DFT results

| formula | symmetry | method | Hill-averaged shear modulus GH [GPa] | isotropic Young's modulus in the Voigt–Reuss–Hill (VRH) scheme [GPa] | C11 [GPa] | C12 [GPa] | C13 [GPa] | C33 [GPa] |
|---|---|---|---|---|---|---|---|---|
| Sn2Co3Cr2 | R3m | PET-OMat-S (machine-learned potential) | 54.26 | 141.8 | 204.8 | 103.3 | 72.35 | 197.3 |